Simulation summary

| Formula | Symmetry | Theory | Result |
|---|---|---|---|
| C12H26Br2CaN6O8 | P-1, triclinic | r2SCAN+rVV10 | field gradient Vzz (Ca) 2.21 ×10²¹ V/m²; field gradient's asymmetry (Ca) 0.98; quadrupole coupling size (Ca) 2.18 MHz; highest NQR line (Ca) 0.419 MHz; field gradient Vzz (Br) -5.02 ×10²¹ V/m²; field gradient's asymmetry (Br) 0.58 |
| C12H16N2O | P-1, triclinic | r2SCAN+rVV10 | hole mass (at 18° from [110]) 4.5 m_e; hole mass (at 32° from the normal to the bc plane) 10 m_e; hole mass (at 16° from [01−1]) 33 m_e |